First-principles data

## tetragonal Cu1 Ge1 In1 S4 (I$\bar{4}$, #82), substitutional Si on the In site, 1 out of 5
DFT (PBE) results
unit-cell edge length a: 5.502 angstrom
c lattice constant: 10.46 angstrom
mean distance between the dopant and its 4 nearest neighbours: 2.185 angstrom
atomic volume change ΔΩ/Ω$_{0}$: -2.362 %

## KNaAu4 (P63mc)
DFT (PBE) results
calculated energy band gap: 0.00 eV